Calculated properties

Within r²SCAN+rVV10, tetragonal Al₂BiSb(102) surface (I4̄2d, #122) is found to have an E_surf of 0.7 J m⁻².
orthorhombic AgCs₂Se₄V (Fddd, #70) was studied in HSE06, where its theoretical smallest direct gap equals 2.23 eV and its theoretical band gap with SOC equals 1.99 eV.
Within r2SCAN, orthorhombic N₈Sc₅Zr₂ (Immm, #71) is found to have a crystal density of 4.67 g/cm^3, a cohesive energy of 6.48 eV/atom and a total density of states (TDOS) at E_F of 0.185 per eV per atom.
monoclinic InLaP₂S₆ (P2₁, #4) was studied in r2SCAN, where its shear modulus equals 12 GPa and its Young's modulus equals 31 GPa.